Simulation summary

According to DFT (r2SCAN), K2CuFe2(SH)S3 [Aem2] has an atomic volume of 20 Å^3/atom.